We ran PET-OMAD-S (machine-learned potential) on YSc3Pt4Sb4 (P-43m) and found that its formation enthalpy is -1.19 eV/atom.